Simulation summary

Calculations on ScGa₂AlO₆ in C2/c with SevenNet-l3i5+D3(BJ) (machine-learned potential) yield a G_Hill of 75.53 GPa, a Hill-averaged Young's modulus of 197.1 GPa and a Hill-averaged Poisson ratio of 0.305.